Calculated properties

| Crystal | Case | Theory | Remark | Result |
|---|---|---|---|---|
| Si dangling bond backed by two O and one Si near the SiO2/Si(001) interface (model 2) | 0.9 Å from interface 1 on the amorphous SiO2 side | hybrid DFT (HSE06) | one site in one model; this method missed its lab check | one third of the trace of the 29Si hyperfine tensor A, atom with the most spin, charge state 0 -697.1 MHz |
| O vacancy near the nitrided SiO2/4H-SiC interface (polar faces) | Si-face 4H-SiC(0001) with nitrided SiO2, site bonded to 2 Si in the amorphous SiO2, 3.9 Å from interface 1 | hybrid DFT (HSE06) | one site in one model; this method missed its lab check | one third of the trace of the 29Si hyperfine tensor A, atom with the most spin, charge state -1 -1065.0 MHz |
| N_2O≡Si dangling bond near the Si(001)/Si4O5N2 interface | 1.9 Å from interface 1 on the amorphous Si4O5N2 side | hybrid DFT (HSE06) | one site in one model; this method missed its lab check | one third of the trace of the 29Si hyperfine tensor A, atom with the most spin, charge state 0 -1036.1 MHz |
| O vacancy near an interface of the HfO2/SiO2/Si(110) stack | 2.2 Å into the amorphous SiO2 from interface 2, the first interface of SiO2 with HfO2, at a site bonded to 1 Hf + 1 Si | hybrid DFT (HSE06) | one site in one model; this method missed its lab check | one third of the trace of the 29Si hyperfine tensor A, atom with the most spin, charge state +1 -661.6 MHz |
| Si vacancy near the interface of coherently strained Si0.75Ge0.25 on a Si(001) substrate | in Si0.75Ge0.25, 4.8 Å from interface 1, bonded to 4 Si atoms | hybrid DFT (HSE06) | one site in one model; this method missed its lab check | one third of the trace of the 29Si hyperfine tensor A, atom with the most spin, charge state -1 -383.2 MHz |
| an O vacancy near the interface of SiO2 on GaN(1-100) | 5.4 Å into the amorphous SiO2 from interface 2, at a site bonded to 2 Si | hybrid DFT (HSE06) | one site in one model; this method missed its lab check | one third of the trace of the 29Si hyperfine tensor A, atom with the most spin, charge state +1 -327.1 MHz |